DFT-PBEsol predicts that Cd5STeSe3 [Pm] has an excess enthalpy over a mechanical mixture of Cm Cd$_5$STe$_4$ and Cm Cd$_5$SSe$_4$ of 6.022 meV/atom.